Calculated properties

Crystal; System; Method; Remark; Result
ThCr2Si2-type As2Rh2Sr; after r2SCAN structural relaxation; LAK + Boltzmann transport with a constant relaxation time; "the same calculation in r2SCAN missed its lab check on Hall coefficients for a constant mean free path; the mean Hall coefficient's sign depends on the scattering that is assumed"; "ordinary Hall coefficient for B ∥ a and ωcτ ≪ 1 at 295 K (RH < 0 for electrons) 0.769 ×10⁻¹⁰ m³/C; 295 K low-field ordinary Hall coefficient (B along c, electrons negative, holes positive) 0.427 ×10⁻¹⁰ m³/C; direction-averaged ordinary low-field Hall coefficient RH at 295 K (negative for electrons) 0.655 ×10⁻¹⁰ m³/C"
gas-phase dissociative electron attachment e⁻ + ZrCpCl → ZrCl⁻ + Cp; -; PBE0-D3(BJ)//ωB97X-D3(BJ); not checked against measurements; thermodynamic threshold energy at 0 K 3.96 eV
bare Pnma-NiSi(010) (shortest cell edge along b); C atom (bonded to H and 2 C, and to Si of the surface) of intact adsorbed MgCp2, adsorbed at an areal density of 0.89/nm²; r2SCAN on r2SCAN+rVV10 geometries; "the thin slab distorts; the surface is metastable, as it has a lower form; partly dissociated, with a bond stretched by over 18%; at best metastable, as a reacted form is lower"; "ground-state Bader charge of C -0.58 e; Bader charge on core-ionised C, counting the hole's positive charge -1.40 e; extra electrons in the adsorbate's Bader volumes with the core hole relative to the ground state (overestimate of charge transfer) 0.62"
bare TiN(100); inhibitor layer of imidazole (bound by imidazole → C3H3N2* + ½ H2), 1.78 nm² cell; r2SCAN+rVV10; this method missed its lab check on layers' densities and losses; differential adsorption reaction energy per molecule, 3.9 → 4.5 molecules/nm² (negative = exothermic) -0.14 eV
Gd/F co-doped ZrO2 (antipolar o-phase, Pbca, 3.12% Gd on cation sites, 1.56% F on anion sites); zero stress, one Zr31GdO63F special quasirandom structure (SQS); r2SCAN+rVV10; not checked against measurements; total energy relative to the ferroelectric orthorhombic phase (Pca21) -12.5 meV per formula unit
t-phase ZrO2 (space group P42/nmc) with 6.25 cation% Ge; in-plane lattice fixed to the polar phase's (001) plane at +1% biaxial strain, most stable orientation of this phase, one Zr30Ge2O64 special quasirandom structure; r2SCAN+rVV10; the tetragonal cell is distorted, and is tetragonal only on average; "cell volume normalized per cation site 34.33 Å³; average in-plane normal stress, (σ1 + σ2)/2, tension positive 3.4 GPa"
vacuum-separated HfO2 (101) slab containing 6 cation planes and constructed from the tetragonal structure (space group P42/nmc); indices referred to a 3.6 × 3.6 × 5.2 Å cell, clean surfaces, 1 Be substituting for Hf and 1 O vacancy per 45 Å² surface cell, dopants in the top cation layer; LDA on r2SCAN+rVV10 geometries; "not checked against measurements; the doped film is only metastable"; "solution energy (taking up wurtzite BeO and giving off monoclinic HfO2) 1.088 eV per Be; doping-induced change in the vacuum level difference (dopant-side surface minus opposite surface) 0.04 eV"
a-Ga-Zn-O (cation ratio Ga:Zn = 2:1); "Ga atom (neighbours O at 1.83, 1.88 and 1.90 Å; H at 1.54 Å; nearest metal Ga at 2.94 Å; 1.54 Å from the defect) at an O vacancy holding one H (charge 0; as H on metal; the missing O was bonded to 2 Ga and 1 Zn; nearest metals Ga at 1.8 Å, Ga at 2.1 Å, Zn at 2.4 Å, Ga at 3.6 Å and Ga at 3.6 Å)"; LAK on r2SCAN geometries; "a learned potential made the glass; it may ionize in a larger cell; this form is never the stable one in HSE06"; "site-projected s spin magnetisation (PAW sphere) 0.009 electrons; atomic p spin population (PAW sphere) 0.012 electrons; d-orbital spin population in the atom's PAW sphere 0.004 electrons"
amorphous InGaZnO_x (In/Ga/Zn molar ratio 10/1/1); "In atom (bonded to 6 O; 3.73 Å from the defect) at an O vacancy holding two H (charge +2; as one H on metal and a hydroxyl; the missing O was bonded to 4 In; nearest metals In at 2.1 Å, In at 2.2 Å, In at 2.3 Å, In at 2.3 Å and In at 3.4 Å)"; HSE06 on r2SCAN geometries; "such values missed their lab check, which had only other elements; a learned potential made the glass; the sign means little, as η is near 1"; quadrupole coupling constant C_Q of ¹¹⁵In -213 MHz
amorphous carbon-doped silicon oxide (SiCOH) with a methyl/Si molar ratio of two thirds (represented by Si27C18O45H54); reaction Si-CH3 + H2 → Si-H + CH4 of one molecule with one Si-CH3 bond, transition state for one representative 1.83 Å Si–C bond, attacked Si coordinated by 3 O and 1 C, leaving C by 3 H and 1 Si at 109°, 110° and 113° to that bond; r2SCAN+rVV10; "the glass is a bond-switching model; other bonds change too"; "imaginary wavenumber ν̃‡ with the spectator glass atoms fixed 1293 1/cm; distance between the attacked Si and the leaving C 2.14 Å; distance between the attacked Si and the attacking H of the molecule 1.67 Å; distance between the attacking H of the molecule and the transferred H 1.13 Å; C···H distance (leaving atom to transferred atom) 1.36 Å"
Ru(cyclo[C(CH2CH3)CCHCHCH]) adsorbed on Ru(10-15); -; rev-vdW-DF2; -; "shortest bond from adsorbate Ru to surface Ru 2.47 Å; shortest C-Ru distance (adsorbate C, surface Ru) 2.15 Å; max. C-C bond length (adsorbate) 1.52 Å; d(Ru–C) in the adsorbate 2.08 Å"
nitrogen-on-oxygen substitutional defect in InGaZnO4 (amorphous, low density, 5.24 g/cm³); charge state 0, bond lengths N–Ga 1.87 and 1.93 Å, N–Zn 1.97 Å; DFT-r2SCAN; a learned potential made the glass; Bader charge on that N atom -1.17 e